Computed values

At the r²SCAN level, monoclinic As1 Ge5 Nb3 (C2, No. 5) shows a ⟨d⟩ from the Nb site to its 10 NNs of 2.803 Å.
According to r²SCAN, monoclinic Ge2 Nb1 Si2 W1 (C2/m, No. 12) has a ⟨d⟩ from the Nb site to its 10 NNs of 2.700 Å.